First-principles data

| formula | system | theory | remark | trap charge state in equilibrium with E_F at E_v of 4H-SiC [e] | stable charge state at the CBM of 4H-SiC [e] |
|---|---|---|---|---|---|
| O vacancy with added N near the interface of nitrided SiO2 on the polar faces of 4H-SiC | Si-face (0001) 4H-SiC/nitrided a-SiO2 interface 1, 0.9 Å on the SiO2 side | r2SCAN | one site in one model; shallow levels aren't counted | 0.00 | -1 |